First-principles data

We ran B2GP-PLYP-D3(BJ)//ωB97X-D3(BJ) on gaseous GaCl(OH) (name: chloro(hydroxo)gallium) (remark: not checked against measurements) and found that its IE_v is 9.01 eV, its adiabatic IE is 7.94 eV, its EA_vert is 1.95 eV, its adiabatic electron affinity is 2.63 eV and its anion VDE is 3.29 eV.

We ran CCSD(T)//ωB97X-D3(BJ) on the gas-phase ion-pair formation e⁻ + GeMe2I → GeMe2⁺ + I⁻ + e⁻ (remark: not checked against measurements) and found that its thermodynamic threshold energy at 0 K is 6.85 eV.

When hexane adsorbed on hydroxylated α-Al2O3(0001), with 15.3 bridging OH per nm² (adsorbed as the whole molecule, 0.73 per square nanometre) is calculated with r2SCAN+rVV10, the net charge of the adsorbed species by Bader partitioning is 0.00 e and the VL shift upon adsorption is -0.01 eV.

When an ordered monolayer of the phosphonic acid C12H27O3P (R-PO(OH)2 → RPO3H* + ½ H2, R = dodecyl) on bare Ag(111) (3.47 molecules per nm², 1 per cell) is calculated with r2SCAN+rVV10 on rev-vdW-DF2 geometries (remark: this kind of calculation missed its lab check; such changes were mostly too negative), the work-function modification Δϕ due to the coating is -0.55 eV.

We ran optB88-vdW//rev-vdW-DF2 on HCO/β-Mo2N(001) (mixed Mo/N termination) (remark: the same calculation in rev-vdW-DF2 missed its lab check) and found that its formation energy (gas-phase references: CH4, H2O, H2) is 0.36 eV.

When eta-AuSn4 in Ccce (crystal structure from r2SCAN, cell edges c, a, b in order of increasing length) is calculated with GGA-PBEsol, the product of bulk resistivity and electron mean free path for current along a, with constant mean free path is 12.1 ×10⁻¹⁶ Ω m², the ρ₀λ product along b (constant mean free path approximation) is 13.7 ×10⁻¹⁶ Ω m², the (ρ₀λ)_c, constant mean free path is 14.3 ×10⁻¹⁶ Ω m² and the ρ·λ (constant-MFP model, with ρ taken as 3/Tr σ) is 13.3 ×10⁻¹⁶ Ω m².

When Cr on Si's site in 4H-SiC in P63mc (4H polytype, charge 0, spin 1, on the quasi-cubic site of Si, about C3v symmetry, nucleus: Si with 4 C at 1.88 to 1.89 Å, 3.07 Å from the atom with the most spin, mean of 9 alike) is calculated with HSE, the Voronoi atomic spin population ρ is 0.008 electrons, the s-projected spin magnetization within the atom's PAW sphere is 0.003 electrons, the spin-up minus spin-down p occupation in the atom's PAW sphere is 0.005 electrons and the d-orbital spin population in the atom's PAW sphere is -0.001 electrons.

When the aqueous half-reaction [Cu(NH3)3(H2O)2]²⁺ + e⁻ ⇌ [Cu(NH3)3(H2O)]⁺ + H2O is calculated with ωB97M-V/SMD//B3LYP-D4 with 12 explicit outer waters (remark: the method's mean absolute error on like measurements is 0.19 V), the standard electrode potential vs SHE is 0.02 V.

When one triplet O2 molecule in a-Al2SiO5 (at one cell's bottleneck, in a ring of 4 Al, 2 Si and 6 O atoms, centred 1.46 Å from the nearest atom of the undisturbed glass, closest contact O to O 2.38 Å, at the transition state) is calculated with r2SCAN+rVV10 (remark: a learned potential made the glass; the search can miss sites where the gas takes an electron or reacts), the net AIM charge on the molecule is -0.22 e, the molecular spin moment ratio μ_mol/μ_free is 0.91, the molecular bond length is 1.243 Å, the largest atomic displacement u_max (glass atoms only) is 0.90 Å and the ΔE_strain of the amorphous host is 1.16 eV.

We ran ωB97M-V//ωB97X-D3(BJ) on the gas-phase dissociation MoF3Cl2⁻ → MoF3Cl + Cl⁻ (remark: not checked against measurements) and found that its D(0 K) is 2.53 eV.

We ran harmonic transition-state theory on RPBE//rev-vdW-DF2 on the reaction Al(CH3)3Cl* → Al(CH3)3* + Cl* on Al-terminated RuAl(100) and found that its log10 of the backward rate constant in site⁻¹ s⁻¹ at 300 °C and unit coverages is 9.3.

We ran HSE on Zn(Si) in α-quartz SiO2 (remark: the host's gap may be too narrow) and found that its ε(-/2-) − E_v is 3.20 eV and its E_c − ε(-/2-) is 4.61 eV.

When the reaction O-MoO2Cl* + H2O → O-MoO2(OH)* + HCl (co-reactant's ligand exchange; following O-H* + MoO2Cl2 → O-MoO2Cl* + HCl; the grafted Mo is bonded to two O of the surface) on hydroxylated m-HfO2(-111) with 2.3 terminal and 2.3 bridging OH groups per nm² (1.31 nm² surface cell) is calculated with rev-vdW-DF2//r2SCAN+rVV10 (remark: not checked against measurements), the adsorption energy before reaction (negative if bound) is -1.28 eV, the energy of the separated products relative to the separated reactants is 0.27 eV, the ΔE_rxn from the separated reactants to the adsorbed products, prior to desorption is 0.04 eV and the desorption energy of the gaseous product is 0.23 eV.

When an isolated pair of neutral Ge and La atoms (lowest electronic state found, spin-unrestricted) is calculated with scalar-relativistic r2SCAN, the expectation value of the S² operator with the atoms 0.7 Å apart is 8.77, the expectation value of the S² operator with the atoms 0.8 Å apart is 0.78, the expectation value of the S² operator with the atoms 0.9 Å apart is 0.75, the expectation value of the S² operator with the atoms 1 Å apart is 0.76, the expectation value of the S² operator with the atoms 1.1 Å apart is 0.76 and the expectation value of the S² operator with the atoms 1.2 Å apart is 0.76.

When the reaction O(surface) + 2 HCl(g) → 2 Cl(surface) + H2O(g) on initially bare a-InGaZnO4 after replacement of 7.7 O/nm² with Cl (2 Cl per O replaced) (1.16 nm² surface cell) is calculated with RPBE//r2SCAN+rVV10 (remark: not checked against measurements; a rebuilt layer, which a real surface needn't reach; one patch of a glass that a learned potential made), the mean differential reaction energy over the range from zero to this coverage is -1.38 eV and the avg. reaction energy, initial coverage 6.0 nm⁻², final coverage as stated is -0.93 eV.

When decomposition of adsorbed CH2OH to adsorbed CH2 and adsorbed OH on the Ru(0001) surface is calculated with r2SCAN+rVV10//rev-vdW-DF2 (remark: the same calculation in rev-vdW-DF2 missed its lab check), the intrinsic activation energy of the surface step, from the adsorbed reactant is 0.59 eV.

When Cr adatom on free-standing monovacancy graphene (one C atom missing) is calculated with r2SCAN+rVV10 (remark: this method missed its lab check), the E_bind at the most favourable binding site, free-atom reference, positive when bound is 5.96 eV, the transition-state energy for penetration relative to the free atom is -2.66 eV, the most favorable site energy measured from bulk chromium is -2.21 eV, the transition-state energy for passing through the sheet, relative to bulk Cr is 1.09 eV, the energy at the global minimum site vs. adatom on the pristine sheet is -5.54 eV and the energy relative to an adatom on the pristine sheet at the transition state for passing through is -2.24 eV.

When an isolated pair of neutral P and Pd atoms (lowest electronic state found, spin-unrestricted) is calculated with scalar-relativistic r2SCAN, the number of spin-up minus spin-down electrons with the atoms 0.25 Å apart is 1, the number of spin-up minus spin-down electrons with the atoms 0.3 Å apart is 3, the number of spin-up minus spin-down electrons with the atoms 0.35 Å apart is 1, the number of spin-up minus spin-down electrons with the atoms 0.4 Å apart is 1, the number of spin-up minus spin-down electrons with the atoms 0.45 Å apart is 1 and the number of spin-up minus spin-down electrons with the atoms 0.5 Å apart is 1.

We ran optB88-vdW//rev-vdW-DF2 on the dissociation of adsorbed CH2N into adsorbed HCN and H on Ni(111) (remark: not checked against measurements) and found that its ΔE of reaction with adsorbates at infinite separation is -0.01 eV.

When an O atom (bonded to 1 In, 1 Ga and 2 Zn; 3.48 Å from the defect) at an O vacancy holding one H (charge -1; as H on metal; the missing O was bonded to 2 In, 1 Ga and 1 Zn; nearest metals In at 2.0 Å, Zn at 2.0 Å, Ga at 2.5 Å, In at 2.6 Å and Zn at 3.1 Å) in amorphous In-Ga-Zn-O (In:Ga:Zn = 1:3:6) is calculated with r²SCAN (remark: not checked against measurements; a learned potential made the glass; the structure isn't a minimum in HSE06; metals trap two of the electrons, and in HSE06 such forms are almost never as stable as charge +1; includes a lasting rearrangement of the glass; without the cell's charged background, about 0.2 eV higher per unit of positive charge; with the core hole its sign may differ), the O 1s binding energy shift in the initial-state approximation, relative to the O mean in the pristine film is -0.06 eV and the initial-state ΔBE(O 1s) vs. the same atom without the defect is 0.10 eV.

When charge-compensated Al/Gd co-doped polar orthorhombic ZrO2 (Pca2_1) with Al on 3.12% and Gd on 3.12% of cation sites and vacancies on 1.56% of O sites (no applied stress, one SQS realization with cell contents Zr30AlGdO63) is calculated with r²SCAN (remark: not checked against measurements), the B_VRH is 192 GPa and the VRH shear modulus is 93 GPa.

When the second transition state in the aqueous cleavage of the Si-N bond of Si(OH)3-N(CH3)2 (a cluster model of SiCN) by acid hydrolysis with H3O⁺ (3 further explicit waters, etchant at 1 mol/L, associative path; at this point: Si-N breaks and 4 H transfers) is calculated with B3LYP-D4/C-PCM, the silicon–nitrogen separation along the bond to the leaving group is 2.437 Å and the imag. freq. (abs. value) is 162 cm-1.

We ran r2SCAN + a Boltzmann size-effect model on Ti3AlC2 in P63/mmc ((0001) single crystal, transport along [11-20], fully diffuse surface scattering (p = 0)) (remark: not checked against measurements; its bulk resistivity comes from a calculation that missed its lab check) and found that its ρ(295 K) of a square wire, w = h = 5 nm is 36.2 μΩ-cm, its ρ(295 K) of a square wire, w = h = 10 nm is 24.0 μΩ-cm and its ρ(295 K) of a square wire, w = h = 20 nm is 17.8 μΩ-cm.

When Y2Ni12P7 in P-6 (cell and coordinates from the r²SCAN meta-GGA) is calculated with PBEsol + Boltzmann transport with a constant mean free path (remark: not checked against measurements), the three-axis-averaged transverse orbital Δρ/ρ(0) at Bℓ = 100 T nm (ℓ the mean free path) is 2.4 %, the three-axis-averaged transverse orbital Δρ/ρ(0) at Bℓ = 1000 T nm (ℓ the mean free path) is 82 %, the orbital magnetoresistance with field parallel to current (average of three axes, B times mean free path = 100 T nm) is 1.1 % and the orbital magnetoresistance with field parallel to current (average of three axes, B times mean free path = 1000 T nm) is 22 %.

When the elementary step SiClI2* + * → SiI2* + Cl* on CoSi2(111) with Si termination is calculated with RPBE//rev-vdW-DF2, the intrinsic activation energy of the surface step, from the adsorbed reactant is 0.31 eV.

We ran r2SCAN+rVV10 on a surface O atom (bonded to 2 Ti; 0.9 Å below the surface's top heavy atom; one of 6 alike) of hydroxylated anatase TiO2(001) slab with 4.7 terminally bound OH per nm² of surface (remark: the real surface's full reconstruction is left out) and found that its smallest bond length d(O–Ti) is 1.80 Å and its maximum bond distance r_max(O–Ti) is 1.82 Å.

When H atom elimination from IrH2F upon gas-phase electron capture to leave the IrHF⁻ anion is calculated with B2GP-PLYP-D3(BJ)//ωB97X-D3(BJ) (remark: not checked against measurements), the thermodynamic threshold energy at 0 K is 0.49 eV.

We ran r2SCAN-D4//ωB97X-D3(BJ) on dissociative electron ionisation of an isolated AsF5 molecule into AsF4⁺, atomic fluorine and 2 outgoing electrons (remark: not checked against measurements) and found that its thermodynamic threshold energy at 0 K is 13.80 eV.

We ran r²SCAN on Al on Hf's site next to N on O's site in HfZrO4 in Pc (an ordered alloy, in its lowest form at each charge) (remark: not checked against measurements) and found that its ΔV_rel (q = +1, E_F = E_V) is 1.9 Å³ and its relaxation volume in charge state +1 with the Fermi level at the conduction band minimum is 4.0 Å³.

We ran LC-ωPBE-D3(BJ)/SMD//B3LYP-D4 on the aqueous cleavage of the Si-N bond of Si(SiH3)(NH2)2-NHSiH3 (a cluster model of silicon-rich nitride) by H3PO4 (3 additional explicit water molecules, 1 M etchant, associative mechanism) (remark: this method missed its lab check; no saddle was found, so a constrained structure stands in for it) and found that its Gibbs free energy of the first transition state (Si-O bond formation and H transfer) relative to the separated reactants at 25 °C is 8.4 kJ/mol and its Gibbs free energy of the fourth transition state (Si-N bond cleavage) relative to the separated reactants at 25 °C is -28.4 kJ/mol.

We ran PBE0-D3(BJ) on gaseous IrCl(cod) (cod: 1,5-cyclooctadiene) and found that its permanent dipole moment is 4.38 D, its highest occupied molecular orbital (HOMO) energy is -6.33 eV, its theoretical HOMO–LUMO gap is 4.27 eV, its vibrational zero-point energy is 484.7 kJ/mol, its S⦵(298 K) is 414 J/(mol K) and its calculated harmonic wavenumber of the strongest IR absorption band is 3030 cm-1.

We ran RPBE//rev-vdW-DF2 on the surface reaction hfac(ads) + NH3(ads) → Hhfac(ads) + NH2(ads) on Ir(111) (Hhfac: hexafluoroacetylacetone (enol), hfac: hexafluoroacetylacetonate) (remark: a lower minimum lies just before the saddle) and found that its E_a relative to separately adsorbed reactants is 0.82 eV.